{"compound": "VMoB2", "space_group": "Amm2, orthorhombic", "method": "mBEEF", "DOS within ~0.2 eV of EF [states/eV per atom]": 0.447, "Fermi velocity averaged over the Fermi surface [10⁵ m/s]": 4.599}
{"compound": "NbWPtCu", "space_group": "Pmm2", "system": "at 8 GPa", "method": "SCAN+rVV10", "DOS within ~0.2 eV of EF [states/eV per atom]": 0.615, "Fermi velocity averaged over the Fermi surface [10⁵ m/s]": 4.182}
{"compound": "HgIn7", "space_group": "Fm-3m, cubic", "method": "HSE12s", "DOS within ~0.2 eV of EF [states/eV per atom]": 0.450}
{"compound": "PtZn7", "space_group": "Fm-3m, cubic", "system": "biaxial ε∥ = +1.5%, (110) plane", "method": "WC", "DOS within ~0.2 eV of EF [states/eV per atom]": 0.249}
{"compound": "Hf2CoAl4", "space_group": "Cm, monoclinic", "system": "same cell size and shape as Ti2CoAl4", "method": "LDA", "DOS within ~0.2 eV of EF [states/eV per atom]": 0.640}
{"compound": "GeSi6C", "space_group": "Amm2", "method": "MS0", "DOS within ~0.2 eV of EF [states/eV per atom]": 0.039}
{"compound": "Nb2TaV2Al", "space_group": "C2/m", "system": "+3% shear strain between [001] and [010]", "method": "SOGGA", "DOS within ~0.2 eV of EF [states/eV per atom]": 0.941, "strain energy Es [meV atom⁻¹]": 3.325, "stress in shear [GPa]": 2.266}
{"compound": "rock-salt cadmium(II) oxide", "system": "+2% biaxial strain in (110), no Poisson relaxation", "method": "WC", "DOS within ~0.2 eV of EF [states/eV per atom]": 0.248, "Fermi velocity averaged over the Fermi surface [10⁵ m/s]": 2.234, "strain energy Es [meV atom⁻¹]": 11.00, "average of the two in-plane principal stresses (tension taken as positive) [GPa]": 6.548}
{"compound": "Cd2HgTe3", "space_group": "I4/mmm, tetragonal", "method": "LDA", "DOS within ~0.2 eV of EF [states/eV per atom]": 0.515}
{"compound": "Zr6AlSi", "space_group": "P-6m2", "method": "HSE06", "DOS within ~0.2 eV of EF [states/eV per atom]": 0.437}
{"compound": "Zr6PdSe2", "space_group": "P-62m, hexagonal", "method": "vdW-DF3-opt2", "DOS within ~0.2 eV of EF [states/eV per atom]": 0.596}
{"compound": "ZrTiPd2", "space_group": "P4/mmm, tetragonal", "system": "biaxial ε∥ = -1%, (001) plane", "method": "LAK", "DOS within ~0.2 eV of EF [states/eV per atom]": 0.828, "Fermi velocity averaged over the Fermi surface [10⁵ m/s]": 4.068, "strain energy Es [meV atom⁻¹]": 1.991, "average of the two in-plane principal stresses (tension taken as positive) [GPa]": -1.864}
{"compound": "Sr2Pd3ZnGa4", "space_group": "P-4m2, tetragonal", "method": "AM05", "DOS within ~0.2 eV of EF [states/eV per atom]": 0.534}
{"compound": "SrPd5Ga2", "space_group": "Immm, orthorhombic", "system": "biaxial ε∥ = -2.4%, (100) plane", "method": "r2SCAN+D3(BJ)", "DOS within ~0.2 eV of EF [states/eV per atom]": 0.270}
{"compound": "Ru2Ta2C3", "space_group": "C2/m, monoclinic", "method": "r2SCAN+rVV10", "DOS within ~0.2 eV of EF [states/eV per atom]": 0.336}
{"compound": "Mo4N3", "space_group": "C2/m, monoclinic", "method": "r2SCAN", "DOS within ~0.2 eV of EF [states/eV per atom]": 0.353, "modulus of rigidity (Hill average) [GPa]": 156.6, "VRH Young's modulus [GPa]": 406.1, "ν_VRH": 0.296, "longitudinal wave velocity of the polycrystalline aggregate [km/s]": 7.626, "transverse acoustic velocity vT in polycrystalline form [km/s]": 4.102}